With LAK on r2SCAN geometries, we obtain for an O atom (neighbours Ga at 1.86 Å (which has 5 O), Ga at 1.89 Å (3 O), Zn at 1.90 Å (4 O); 3.34 Å from the defect) at an O vacancy holding one H (charge 0; as H on metal; the missing O was bonded to 3 Ga; nearest metals Ga at 1.7 Å, Ga at 2.2 Å, Ga at 2.4 Å, Ga at 3.1 Å and Zn at 3.5 Å) in amorphous Ga-Zn-O with Ga:Zn = 5:1 (remark: not checked against measurements; a learned potential made the glass; this form is never the stable one in HSE06) a ¹⁷O isotropic hyperfine coupling constant of -75.0 MHz, a smallest-magnitude principal component of the oxygen-17 hyperfine interaction of -61.0 MHz, an intermediate-magnitude principal value of the ¹⁷O hyperfine tensor of -61.0 MHz and a ¹⁷O hyperfine principal value (largest in magnitude) of -104 MHz.
With r²SCAN, we obtain for an O atom (neighbours Ga at 1.85 Å (which has 4 O), In at 2.20 Å (4 O), In at 2.22 Å (5 O), In at 2.32 Å (4 O); 2.76 Å from the defect) at an O vacancy holding one H (charge 0; as H on metal; the missing O was bonded to 1 In, 1 Ga and 1 Zn; nearest metals In at 1.7 Å, Zn at 2.2 Å, Zn at 3.2 Å, In at 3.4 Å and Ga at 3.4 Å) in low-density amorphous InGaZnO4 (4.75 g/cm³) (remark: not checked against measurements; a learned potential made the glass; this form is never the stable one in HSE06) a ¹⁷O isotropic hyperfine coupling constant of -52.2 MHz, a smallest-magnitude principal component of the oxygen-17 hyperfine interaction of -43.4 MHz, an intermediate-magnitude principal value of the ¹⁷O hyperfine tensor of -43.7 MHz and a ¹⁷O hyperfine principal value (largest in magnitude) of -69.5 MHz.
With HSE06 on r2SCAN geometries, we obtain for an O atom (neighbours Ga at 1.86 Å (which has 4 O), Ga at 1.89 Å (4 O), Ga at 2.20 Å (4 O); 1.62 Å from the defect) at an O vacancy (charge +1; the missing O was bonded to 3 Ga; nearest metals Ga at 1.6 Å, Ga at 1.9 Å, Ga at 2.1 Å, Zn at 3.2 Å and Ga at 3.2 Å) in amorphous Ga-Zn-O with Ga:Zn = 2:1 (remark: not checked against measurements; a learned potential made the glass; this form is never the stable one in HSE06) a ¹⁷O isotropic hyperfine coupling constant of -115 MHz, a smallest-magnitude principal component of the oxygen-17 hyperfine interaction of -99.0 MHz, an intermediate-magnitude principal value of the ¹⁷O hyperfine tensor of -99.0 MHz and a ¹⁷O hyperfine principal value (largest in magnitude) of -147 MHz.